P21/c La2Si2O7(011) on F-43m AlAs(110) / r2SCAN+rVV10 with HSE06 band edges / VBO (La2Si2O7 − AlAs): -2.40 eV / CBO (La2Si2O7 − AlAs): 2.57 eV